DFT results

Crystal	Symmetry	Case	Functional	Result
TaS2	-	two-dimensional (2D) nanosheet, bilayer, parallel stacking, S over Ta	rSCAN	near-Fermi-level density of states (DOS, window half-width ≈ 0.2 eV) 0.716 states/eV per atom
rhombohedral CuTaO3	R-3c	-	r²SCAN	average electron effective mass 0.60 m₀
In2B2N2SbAs	R3m	2 + 2 superlattice	PBE+D3(BJ)	near-Fermi-level density of states (DOS, window half-width ≈ 0.4 eV) 0.076 states/eV per atom
Hf2AlAsTe2	P-4m2	-	PET-OMat-S (machine-learned potential)	C44 42.95 GPa; max. Γ phonon freq. (computed cell) 292.6 cm⁻¹; Poisson's ratio ν_H in the Hill approximation 0.181; polycrystalline longitudinal elastic wave velocity v_l 3.385 km/s; transverse acoustic velocity v_T in polycrystalline form 2.112 km/s; Debye temperature Θ_D from the average sound velocity 244.8 K
orthorhombic Sb2SSeI2	Pmn21	-	GW (G0W0@PBE)	calculated electronic band gap 2.0 eV
NbWRe	Cmme	2 + 2 superlattice	GGA-PBEsol	ΔE_f -0.1 eV per atom
tetragonal CdZnO2	P-4m2	-	MACE-MPA-0 (machine-learned potential)	atomic volume 15 Å³/atom
Ge2P2Te	-	two-dimensional (2D) nanosheet, bilayer, parallel stacking, P over Ge	PBE+D3	workfunction 5.0 eV